DFT results

Crystal, Case, Theory, Remark, Ground-state IAO charge of Zn [e]
a-SiO2/a-InGaZnO4 stack, Zn atom (bonded to 1 N at 1.91 Å and 3 O at 1.92 to 2.08 Å; bonded to the added N; 0.5 Å into the amorphous InGaZnO4 from the interface) at an O vacancy with added N (charge +1; 0.3 Å into the amorphous InGaZnO4 from the interface) in a stack, HSE06 hybrid DFT, one small model of the interface; includes a wider rearrangement of the stack, 1.51